DFT results

Formula, System, Method, Remark, q_Bader of the reacting Ti atom at the TS [e], q_Bader of the reacting H atom at the TS [e]
anatase TiO2(001) with a terminal hydroxyl coverage of 4.7 OH/nm², "reaction OH* + AcOH → OAc* + H2O (surface group's replacement), 1.28 nm² supercell", r²SCAN+rVV10, the saddle covers only a later part of the step, 2.30, 0.65